First-principles data

At the r²SCAN level, N/Ru₂Al₃(110), Os₂Al₃-type substrate, one adsorbed N atom per cell (slab cell with in-plane area A = 155 Å^2) (remark: not checked against measurements) shows a share of surface-reflected electrons that conserve k∥ of 0.64 and a probability of electron reflection into another band of 0.40.
At the r2SCAN + spin-orbit coupling level, CrB-type vanadium monoboride (remark: not checked against measurements) shows a G/A (ballistic) across (001) of 0.602 ×10¹⁵ S/m², a G/A (ballistic) across (100) of 0.469 ×10¹⁵ S/m², a G/A (ballistic) across (010) of 0.597 ×10¹⁵ S/m², a G/A (ballistic) across (110) of 0.488 ×10¹⁵ S/m², a G/A (ballistic) across (101) of 0.533 ×10¹⁵ S/m² and a G/A (ballistic) across (011) of 0.602 ×10¹⁵ S/m².